An O atom (bonded to 2 In and 2 Zn; 2.84 Å from the defect) at interstitial H (charge -1; as H on metal; nearest metals In at 1.8 Å, In at 1.9 Å, Zn at 2.8 Å, Zn at 3.0 Å and Zn at 3.3 Å) in low-density amorphous InGaZnO4 (5.24 g/cm³) was studied in LAK on r2SCAN geometries (remark: such values missed their lab check; a learned potential made the glass; usually not the lowest form at this charge; includes a lasting rearrangement of the glass), where its ¹⁷O quadrupolar coupling constant C_Q equals 2.18 MHz.